DFT results

Fm-3m RbI (110) on a Fd-3m Ag2MoO4 (110) substrate | r2SCAN+rVV10 | work of separation 0.676 J/m² | shortest distance across 2.63 Å | interface dipole -1.03 eV
Hg0.4375Zn0.5625S0.25Te0.75/MgS heterojunction, (001) orientation, at the in-plane lattice constant of Zn0.52Cd0.48Se | HSE06 + SOC | electron barrier from the first layer into the second 1.31 eV | hole barrier from the first layer into the second 2.39 eV | calculated first layer's gap 0.589 eV | calculated second layer's gap 4.29 eV
Fm-3m LiBr (100) on a Cmc21 HfGeTe4 (010) substrate | r2SCAN+rVV10 | work of separation 0.197 J/m² | shortest distance across 2.95 Å | interface dipole 0.304 eV
Ta on Ge(001) | r2SCAN with HSE06 band edges | electron barrier 0.537 eV | hole barrier 0.116 eV [expt.: Ta on Ge: Schottky barrier for electrons 0.552 eV (n-type, sputtered, no nitrogen)]
Fm-3m Cu (111)/P63/mmc BN (0001) contact | r2SCAN+rVV10 with HSE06 band edges (remark: this method failed a lab check: a barrier's change between two metals on one substrate) | electron barrier 2.63 eV | hole barrier 2.89 eV
L12 TaCo3 | DFT (r2SCAN) | magnetic moment 0.5 μB/atom
NbSi2–InGaAs2 (110) interface | r2SCAN with HSE06 band edges (remark: this method failed a lab check: a barrier's change between two contacts on one III–V crystal; this method failed a lab check: a barrier's change between two nitrides or other such compounds on Si or Ge) | electron barrier -0.0309 eV | hole barrier 0.550 eV
Fm-3m Pt (110)/P-3m1 La2O3 (01-11) contact | r2SCAN+rVV10 with HSE06 band edges (remark: this method failed a lab check: a barrier's change between two metals on one substrate) | electron barrier 2.82 eV | hole barrier 2.45 eV